| compound | case | theory | largest F-Ti-F angle [degrees] |
|---|---|---|---|
| gaseous TiF4(CO)⁻ | doublet, anion of: carbonyltetrafluorotitanium | ωB97X-D3(BJ) | 129 |